compound & symmetry & case & method & remark & result \\
\hline
β-Si3N4(0001) with surface group densities of 6.0 nm⁻² (OH) and 6.0 nm⁻² (NH) & - & reaction N-H* + HfI4 → N-HfI3* + HI, 1.50 nm² surface unit cell, gas-phase pressure of 10 Pa & transition-state theory on ωB97M-V//r2SCAN+rVV10 & r2SCAN+rVV10 missed its lab check on sticking probabilities; includes a surface proton's move; other bonds change too; the saddle may be that of another motion; the slab has a lower form; with estimated vibrations & lg(r_net / s⁻¹) per site, competing pathways excluded, T = 150 °C -16.0; lg(r_net / s⁻¹) per site, competing pathways excluded, T = 250 °C -10.4; lg(r_net / s⁻¹) per site, competing pathways excluded, T = 350 °C -7.0; lg(r_net / s⁻¹) per site, competing pathways excluded, T = 450 °C -6.0 \\
Cu (copper) & Fm-3m, cubic & pair of N atoms occupying interstitial sites, 108-site cell, pair separation 4.37 Å, no common host neighbours, 6 Cu neighbours per N & RPBE on rescaled r2SCAN geometries & not checked against measurements; may not be converged with the k-mesh & binding energy of the complex (positive if association is favoured) -0.011 eV \\
Sn-alloyed polar Pca2₁ HfO2 with Sn on 6.25% of cation sites & - & one Hf30Sn2O64 quasi-random supercell as a single-domain (001) film, equibiaxial strain of -2%, Voigt axes set with 1 on the long axis and 3 on the polarization vector counted from the fluorite structure & PBEsol & not checked against measurements & e33 piezoelectric coefficient -0.85 C/m2; e31 piezoelectric coefficient -1.07 C/m2; e32 piezoelectric coefficient -1.44 C/m2; e15 piezoelectric coefficient -0.07 C/m2; e24 piezoelectric coefficient 0.75 C/m2 \\
gas-phase dissociative ionization e⁻ + GeHEt2 → GeHEt⁺ + C2H5 + 2 e⁻ & - & - & B2GP-PLYP-D3(BJ)//ωB97X-D3(BJ) & not checked against measurements & thermochemical threshold at 0 K 10.09 eV \\
amorphous SiO2 film surface with an areal OH density of 4.1/nm² & - & reaction O-H* + MoO2Cl2 → O-MoO2Cl* + HCl at a full inhibitor layer of trimethoxy(propyl)silane (bound by Si(nPr)(OMe)3 + H* → SiC5H13O2* + CH4O; 2.8 per nm²), 1.45 nm² surface unit cell, gas-phase pressure of 10 Pa & transition-state theory on ωB97M-V//r2SCAN+rVV10 & not checked against measurements; one patch of a glass that a learned potential made; the slab has a lower form; with estimated vibrations & lg(r_net / s⁻¹) per site, competing pathways excluded, T = 250 °C -8.6; lg(r_net / s⁻¹) per site, competing pathways excluded, T = 400 °C -7.0; lg(r_net / s⁻¹) per site, competing pathways excluded, T = 550 °C -5.9 \\
amorphous InZnO_x (In/Zn = 1/1) & - & In atom (bonded to 5 O and 1 H; to 6 O without the defect; 1.97 Å from the defect) at an O vacancy holding one H (charge +1; as H on metal; the missing O was bonded to 1 In and 3 Zn; nearest metals Zn at 1.7 Å, In at 2.2 Å, Zn at 2.4 Å, Zn at 2.5 Å and In at 3.3 Å) & LAK on r2SCAN geometries & such values missed their lab check, which had only other elements; a learned potential made the glass & indium-115 quadrupolar coupling C_Q -63 MHz \\
polar orthorhombic (Pca21) ZrO2 with Ce on 6.25% of the cation sites & - & (001) film at +2% biaxial strain, one quasi-random Zr30Ce2O64 cell & r2SCAN & not checked against measurements & mean static relative permittivity at constant strain 30.1; out-of-plane static relative permittivity of the film, strain-clamped 32.0; orientationally averaged ε∞ 5.15; static dielectric constant for E ∥ a (long axis), clamped cell 23.6; low-frequency dielectric constant along [010], clamped cell 34.7; polar-axis (c) static dielectric constant, strain-clamped 32.0 \\
3-layer WSe2 with AbA BcB AbA stacking & - & notation starts at the bottom, capitals mark anions, charge added by symmetric dual gating, carriers thermalized at 300 K, structure kept fixed & rev-vdW-DF2 & not checked against measurements; rough if the carriers fill a light pocket & Fermi level position with respect to the VBM for 3×10¹³ holes/cm² -67 meV; Fermi level position with respect to the VBM for 1×10¹³ holes/cm² -10 meV; Fermi level position with respect to the VBM for 0.3×10¹³ holes/cm² 30 meV; Fermi level relative to the conduction band minimum at an electron density of 0.3×10¹³ cm⁻² -67 meV; Fermi level relative to the conduction band minimum at an electron density of 1×10¹³ cm⁻² -34 meV; Fermi level relative to the conduction band minimum at an electron density of 3×10¹³ cm⁻² 1 meV \\
amorphous Al2O3 film surface with an areal OH density of 7.2/nm² & - & reaction MoCl5 → MoCl4* + Cl* at a full inhibitor layer of 1,2,4-triazole (bound by triazole + OH* → C2H2N3* + H2O; 2.7 per nm²), 1.11 nm² surface unit cell, gas-phase pressure of 10 Pa & transition-state theory on HSE06-D3(BJ)//r2SCAN+rVV10 & not checked against measurements; from a constrained structure, not a true saddle; one patch of a glass that a learned potential made; the slab has a lower form; the top may be a constrained point on the way into the layer; with estimated vibrations & log10 k_fwd (k_fwd in s⁻¹, adsorbed reactant) at 400 °C 3.8 \\
SiC & P63mc & 4H polytype, in shear on (11-22) along [11-2-3], other stresses relaxed & RPBE & - & Cauchy shear stress at 1.4% shear strain 2.45 GPa; Cauchy shear stress at 3.5% shear strain 6.22 GPa; Cauchy shear stress at 7% shear strain 12.7 GPa; Cauchy shear stress at 10.5% shear strain 19.5 GPa; Cauchy shear stress at 14% shear strain 26.3 GPa; Cauchy shear stress at 17.5% shear strain 33.1 GPa \\
O GB diffusion in fcc Al (along the Σ3(111)[1-10] STGB) & - & - & RPBE & the same calculation in r2SCAN missed its lab check & [1-10] diffusion activation energy, migration plus any defect formation 0.76 eV; [11-2] diffusion activation energy, migration plus any defect formation 0.76 eV; activation energy in the easiest direction minus the bulk value -0.25 eV; segregation-corrected activation energy difference, Qgb + E_seg − Q_bulk (easiest direction) -0.25 eV \\
the reaction SiH4* + Cl* → SiH3* + HCl* on Rh(111) precovered with 6.0 Cl per nm² & - & 1.01 nm² cell & RPBE//rev-vdW-DF2 & not checked against measurements; a pose with a barely broken bond is lower; an adsorbed state may be short-lived; it may split as it lands; a bond is so stretched that an adsorbate may be little more than its pieces & energy of reaction with all species adsorbed separately -0.12 eV \\
hydrogenated amorphous SiCN with 39 atomic percent hydrogen (simulated as Si36N22C28H54) & - & reaction Si-H + HF → Si-F + H2 of one molecule with one Si-H bond, at one 1.49 Å bond picked for a low transition state, with the attacked Si bonded to 1 H, 2 N and 1 C, and the leaving H to 1 Si, in the product & r2SCAN+rVV10 & the glass is a bond-switching model & atoms-in-molecules (AIM) charge on the Si undergoing attack 3.04 e; Bader charge of the fluorine from the molecule -0.88 e \\
a 4-atom Ni cluster on bare tetragonal W2N(001), of the β-Mo2N type & - & - & PBEsol & the surface is metastable, as it has a lower form; the same calculation in r2SCAN+rVV10 missed its lab check; reactions weren't searched for, so a lower one may exist & energy of a surface-bond-breaking form relative to the ground-state intact form -1.92 eV \\
gaseous SnF(NH2)3⁺ & - & doublet, cation of: triamidofluorotin & ωB97X-D3(BJ) & - & Hirshfeld charge on Sn 0.89 e; Hirshfeld charge on F -0.26 e; lowest net charge (Hirshfeld) on an individual amido ligand -0.01 e; highest net Hirshfeld charge of any amide (NH2) ligand 0.40 e; Hirshfeld atomic spin population of tin 0.03; Hirshfeld atomic spin population of fluorine 0.00 \\
a regular Hf-O bond near the interface of HfO2/nitrided SiO2 on Si(001) & - & 1.1 Å into the amorphous SiO2 from interface 2, the first interface of SiO2 with HfO2, total charge 0, reaction: Hf-O + H2 → Hf-H + H-O & r2SCAN+rVV10 & one path at one site in one model; the bonds that change differ from those named; an end point may not be fully relaxed; not checked against measurements & energy of the reaction-path starting point relative to the neutral site and H2 at infinite separation -0.02 eV; apparent reaction barrier measured from the isolated neutral site and gaseous H2 2.53 eV; relative energy of the final state (zero: separated neutral site and H2 gas molecule) 1.77 eV \\
hydrogenated amorphous carbon with 36 atomic percent hydrogen (simulated as C96H54) & - & reaction C=C + HF → C(F)-CH of one molecule with one C=C bond, at one 1.34 Å bond picked as typical, with the attacked C bonded to 3 C, and the double bond's other C to 1 H and 2 C at angles of 118° and 118° to the bond, in the product & r2SCAN+rVV10 & the glass is a bond-switching model & distance from the attacked C to the double bond's other C 1.50 Å; interatomic distance from the attacked C center to the F of the reacting molecule 1.43 angstrom; d(F_molecule–H_transferred) 2.43 angstrom; distance from the double bond's other C to the transferred H 1.08 Å \\
N on O's site in amorphous In-Ga-Zn oxide (In:Ga:Zn = 4:2:3) & - & at an O site originally bonded to Ga at 1.80 Å, Zn at 1.89 Å, In at 2.14 Å & HISS & a learned potential made the glass; not checked against measurements, and a related check on crystals missed; a single hole may be bound too weakly; one site in one model & effective Hubbard correlation energy U of the defect 0.18 eV \\
the gas-phase ion-pair formation e⁻ + GeMe3(iPr) → GeMe2(iPr)⁺ + CH3⁻ + e⁻ & - & - & PBE0-D3(BJ)//ωB97X-D3(BJ) & not checked against measurements & thermochemical threshold at 0 K 9.56 eV \\
interstitial H in amorphous Ga2O3 & - & 180-atom sample no. 6, Fermi level at the conduction band minimum, against ½H2 & r2SCAN & a learned potential made the glass; not checked against measurements; includes a lasting rearrangement of the glass & minimum E_form over sites (q = -1, hydroxyl next to 2 trapped electrons) 0.12 eV \\
Al-doped, O-deficient tetragonal Hf0.5Zr0.5O2 (P42/nmc) with Al on 6.25% of cation sites and compensating vacancies on 1.56% of O sites & - & -2% biaxial strain relative to the polar phase's (001) plane, lowest-energy orientation for this phase, one Hf15Zr15Al2O63 SQS cell & HSE06 on r2SCAN+rVV10 geometries & not checked against measurements & highest occupied level relative to that of the polar Pca2_1 film, aligned at the anions -0.18 eV; conduction band minimum relative to that of the polar Pca21 film (aligned at the anions) 0.30 eV \\
WC & P-6m2 & free-standing 1.09 nm diameter [2-1-10] nanowire, 26 atoms per repeat, as W13C13, 300 K, current along the wire & r2SCAN & not checked against measurements; magnetic here, unlike the bulk, perhaps spuriously; functionals differ widely on its moments; its moments gain little, and may vanish with more k-points; another spin state competes & ballistic conductance Gb with EF shifted by -0.2 eV 5.18 G₀; ballistic conductance Gb with EF shifted by -0.1 eV 6.61 G₀; ballistic conductance Gb with EF shifted by +0.1 eV 8.20 G₀; ballistic conductance Gb with EF shifted by +0.2 eV 8.85 G₀ \\
aqueous conversion of [Sr(C2H3O2)(H2O)8]⁺ (capped square antiprismatic, singlet, ligand bound by 1 carboxyl O) to [Sr(C2H3O2)(H2O)6]⁺ (dodecahedral, singlet, ligand bound by 2 carboxyl O) & - & balanced by liquid water; ligand, in any protonation state: acetate & LC-ωPBE-D3(BJ)/SMD//B3LYP-D4 with no outer waters & not checked against measurements & change in standard Gibbs free energy at 25 °C -19.3 kJ/mol \\
fcc Ir(111) / ~5 Å melt-quenched TiN / fcc Ir(111) junction & - & most stable of 3 small sampled cells, bottom-to-top order, close-packed rows aligned, the two electrodes aligned & PBEsol + SOC + Landauer transport & the same calculation in r2SCAN missed its lab check on sharp joins of pure metals; a learned potential made the glass; the film has reacted with the leads & specific resistance 3.01 fΩ m²; mean electron reflectance 84.5 %; Landauer–Büttiker conductance per unit area 0.2810 ×10¹⁵ S/m² \\
pre-fluorinated wurtzite ZnO(10-10) (rearranged, F-bearing) that has lost 0.7 O/nm² and gained 2 F in place of each lost atom & - & reaction O(surface) + F2(g) → 2 F(surface) + 1/2 O2(g), 1.34 nm² supercell & RPBE//r2SCAN+rVV10 & not checked against measurements; a rebuilt layer, which a real surface needn't reach & coverage-averaged reaction energy, 0 → this coverage -3.67 eV \\
amorphous silicon nitride with 20 at.% incorporated H (SiN:H, simulated as Si44N62H26) & - & reaction Si-N + CH3OH → Si-OCH3 + H-N of one molecule with one Si-N bond, at one representative 1.76 Å Si–N bond, attacked Si coordinated by 4 N, leaving N by 1 H and 2 Si at 103° and 121° to that bond & r2SCAN+rVV10 & this method missed its lab check on reaction energies; the glass is a bond-switching model; the attacked bond doesn't fully break & reaction energy ΔE referenced to the isolated molecule and the bare glass, negative if favorable 1.83 eV \\
amorphous In-Ga-Zn-O (In:Ga:Zn = 1:4:1) & - & O atom (bonded to 2 Ga and 1 Zn; 3.05 Å from the defect) at interstitial H (charge -1; as a hydroxyl; nearest metals Ga at 2.4 Å, Ga at 2.5 Å, Ga at 2.9 Å, In at 3.1 Å and Ga at 3.3 Å) & r2SCAN & not checked against measurements; a learned potential made the glass; metals trap two of the electrons, and in HSE06 such forms are almost never as stable as charge +1; without the cell's charged background, about 0.2 eV higher per unit of positive charge; with the core hole its sign may differ & O 1s binding energy shift in the initial-state approximation, relative to the O mean in the pristine film -0.21 eV; O 1s binding energy shift in the initial-state approximation, relative to the same atom without the defect -0.22 eV \\
short-circuited Pt(111)/wurtzite Al0.67Sc0.33N(0001)/Pt(111) capacitor & - & 8 cation planes thick, ordered alloy with zigzag chains of the rarer cation, fcc Pt strained to fit the film, abrupt single-domain model, with 2/3 N added for each outermost cation at its top interface, polarized away from the top interface & r2SCAN+rVV10 & not checked against measurements; an electrode reconstructed & Φn(top interface) − Φn(stoichiometric top interface) 0.46 eV \\
a Ga dangling bond (backed by three N) near the interface of SiO2 on the polar faces of Al0.25Ga0.75N & - & 0.6 Å into the Al0.25Ga0.75N from interface 1, the metal face, (0001), of Al0.25Ga0.75N against SiO2, total charge 0, reaction: Ga• + HF → Ga-F + H & HISS & one path at one site in one model; the released atom ends up bonded, not free; an end point may not be fully relaxed; more than one step, with one saddle converged; no saddle lies above both ends; not checked against measurements & relative energy of the transition state (zero: separated neutral dangling bond and HF gas molecule) -0.49 eV \\
Al0.75Sc0.25N, layered hexagonal, buckling suppressed by constraint, Ti dopant on 18.8% and compensating V_cation on 6.25% of cation sites & - & zero pressure, one Al24Sc12Ti9N48 SQS & r2SCAN+rVV10 & not checked against measurements & lattice constant a 3.431 angstrom; unit-cell parameter c 4.289 angstrom \\
amorphous TiO2 film surface with an areal OH density of 4.1/nm² & - & reaction O-H* + MoF6 → O-MoF5* + HF (with that O pulled off the surface in the product's settled form), 1.46 nm² surface unit cell, gas-phase pressure of 10 Pa & transition-state theory on rev-vdW-DF2//r2SCAN+rVV10 & this method missed its lab check on sticking probabilities; a higher saddle may lie on the way; an unconfirmed saddle; one patch of a glass that a learned potential made; with estimated vibrations & Arrhenius activation energy at 250 °C, relative to the adsorbed state 0.52 eV; log10 k_fwd (k_fwd in s⁻¹, adsorbed reactant) at 250 °C 9.1; common logarithm of the rate coefficient for the reverse process (per second) at 250 °C 11.2; base-10 logarithm of the reactive sticking coefficient, 250 °C -4.3 \\
reaction GaF2(OH)⁺(g) → GaF2(g) + OH⁺(g) & - & - & ωB97M-V//ωB97X-D3(BJ) & not checked against measurements & energy change on dissociation at 0 K 5.28 eV \\